Simulation summary

## MoW2Ta in C2/m, C2/m site ordering, fraction of unlike pairs = 67%
PBEsol results
formation energy: -0.09 eV/atom

## K4TeO5 in P-1
SevenNet-0 (machine-learned potential) results
bulk modulus K: 34 GPa